Simulation summary

Task: estimate the DFT (r2SCAN) result for Th2PbC [R-3m].
Answer: bare conduction-electron plasma energy E_p 4.49 eV, minimum unscreened ħω_p over polarizations 2.56 eV, energy of the lowest plasmon mode 13.82 eV, α_s (opaque sample) 45 %, visible light transmission (VLT) through a 10 nm film 27 % and spectral width of the indefinite-permittivity range 0.00 eV

Task: estimate the r2SCAN+rVV10 result for La3 P2 [P-3m1].
Answer: bare conduction-electron plasma energy E_p 1.81 eV, minimum unscreened ħω_p over polarizations 1.37 eV, energy of the lowest plasmon mode 11.16 eV, α_s (opaque sample) 61 %, visible light transmission (VLT) through a 10 nm film 58 % and spectral width of the indefinite-permittivity range 0.00 eV

Q: What does DFT (r2SCAN) give for Y4GaAsS2 [P2/m]?
A: The bare conduction-electron plasma energy E_p is 2.60 eV, the minimum unscreened ħω_p over polarizations is 2.49 eV, the energy of the lowest plasmon mode is 16.35 eV, the α_s (opaque sample) is 58 %, the visible light transmission (VLT) through a 10 nm film is 46 % and the spectral width of the indefinite-permittivity range is 0.00 eV.

Task: estimate the DFT (r2SCAN) result for Cu8ZnAl2 [P-1].
Answer: bare conduction-electron plasma energy E_p 8.48 eV, minimum unscreened ħω_p over polarizations 8.31 eV, energy of the lowest plasmon mode 13.54 eV, plasmonic FOM (−Re ε/Im ε) at 633 nm 4.3, α_s (opaque sample) 20 % and visible light transmission (VLT) through a 10 nm film 55 %

Q: What does DFT (r2SCAN) give for CaLaZn4 [Imm2]?
A: The bare conduction-electron plasma energy E_p is 3.57 eV, the minimum unscreened ħω_p over polarizations is 3.28 eV, the energy of the lowest plasmon mode is 12.23 eV, the plasmonic FOM (−Re ε/Im ε) at 633 nm is 0.67, the α_s (opaque sample) is 35 % and the visible light transmission (VLT) through a 10 nm film is 27 %.

Task: estimate the DFT (r2SCAN) result for Cu1 Ge2 Ni9 [P4/mmm].
Answer: bare conduction-electron plasma energy E_p 3.37 eV, minimum unscreened ħω_p over polarizations 2.95 eV, energy of the lowest plasmon mode 17.57 eV, plasmonic FOM (−Re ε/Im ε) at 633 nm 0.49, α_s (opaque sample) 32 % and visible light transmission (VLT) through a 10 nm film 20 %

Q: What does DFT (r2SCAN) give for Au3 Ca2 Ga4 Ni1 [P-4m2]?
A: The bare conduction-electron plasma energy E_p is 5.15 eV, the minimum unscreened ħω_p over polarizations is 2.80 eV, the energy of the lowest plasmon mode is 11.91 eV, the plasmonic FOM (−Re ε/Im ε) at 633 nm is 0.72, the α_s (opaque sample) is 30 % and the visible light transmission (VLT) through a 10 nm film is 30 %.

Task: estimate the DFT (r2SCAN) result for MgRhPdSn [F-43m].
Answer: bare conduction-electron plasma energy E_p 6.34 eV, energy of the lowest plasmon mode 16.64 eV, plasmonic FOM (−Re ε/Im ε) at 633 nm 0.22, α_s (opaque sample) 39 %, visible light transmission (VLT) through a 10 nm film 46 % and average interband ε₂ between 800 and 2500 nm 10